{"compound": "MgZrAgTl", "space_group": "F-43m", "method": "GGA-PBE", "remark": "without LO-TO splitting", "highest-frequency Γ mode without LO–TO splitting [1/cm]": 195}
{"compound": "SnSi3O8", "space_group": "P2/m, #10", "system": "-1.5% uniaxial strain along [001]", "method": "PET-OMAD-S (machine-learned potential)", "E(ε) − E(0) [meV atom⁻¹]": 1.530, "σ_uniaxial (tensile > 0) [GPa]": -3.726}
{"compound": "InGaAsSb", "space_group": "P3m1, #156", "method": "DFT-LDA", "electronic density of states near the Fermi level (within about 0.2 eV) [states/eV per atom]": 0.108}
{"compound": "TiVO4", "space_group": "Cmmm, #65", "method": "BLYP", "E_form [eV/atom]": -2.9}
{"compound": "Pb2SSe", "space_group": "Pmm2, #25", "method": "GGA-PBE", "E_form [eV/atom]": -0.5}
{"compound": "HfTiV2N4", "space_group": "P2/m, #10", "system": "+3% biaxial strain in the (001) plane, other dimensions held", "method": "MACE-MPA-0 (machine-learned potential)", "E(ε) − E(0) [meV atom⁻¹]": 26.60, "average in-plane stress (tensile positive) [GPa]": 13.62}
{"compound": "ZnSiP2", "space_group": "I-42d, #122", "system": "on the lattice of ZnGeP2", "method": "GGA-PBE", "nearest-neighbor distance averaged over all atoms [Å]": 2.342, "mean bond length between the Si site and its 4 nearest neighbours [Å]": 2.312}
{"compound": "Al4PAs3", "space_group": "Pmm2, #25", "system": "+1% biaxial strain in the (001) plane", "method": "GW (G₀W₀@PBE)", "calculated band gap E_g [eV]": 1.9}
{"compound": "PtAuSn8", "space_group": "C222", "method": "PBE+SOC", "calculated band gap E_g [eV]": 0.0}
{"compound": "orthorhombic Ti3Sn", "system": "+2% uniaxial strain along [010]", "method": "PET-OMat-S (machine-learned potential)", "average volume per atom [Å³ per atom]": 18}
{"compound": "In3GaTe2Se2", "space_group": "C2", "method": "DFT-LDA", "remark": "doubtful: it includes the strain energy of another functional's geometry", "E_form [eV/atom]": -0.3}
{"compound": "Ge3C", "space_group": "P3m1, #156", "method": "PET-MAD-S 1.6 (machine-learned potential)", "remark": "without LO-TO splitting", "highest-frequency Γ mode without LO–TO splitting [1/cm]": 620}